Calculated properties

NbTi₂CN₂ (Amm2, no. 38) (+0.5% biaxial strain in the (100) plane) was studied in DFT (PBE), where its density of states within about 0.4 eV of the Fermi energy equals 0.388 states/eV per atom. Co₂Na₂SO₆ (P1̄, no. 2) was studied in PBE+U, where its magnetization M equals 0.0 μB/atom. Within DFT-LDA, ordered AlP₀.₂₅As₀.₂₅Sb₀.₅ (I4̄, no. 82) is found to have a reciprocal of the direction-averaged inverse hole effective mass of 0.248 m0, an isotropic shear modulus μ (Hill approximation) of 36.06 GPa, a Hill Young's modulus E_H of 91.91 GPa, a C11 of 100.9 GPa and a C12 of 51.19 GPa. Within DFT-LDA, lanthanum arsenide (P6₃/mmc, no. 194) (started as wurtzite) (remark: doubtful: it includes the strain energy of another functional's geometry) is found to have an energy relative to the rock-salt phase of 294.3 meV per atom.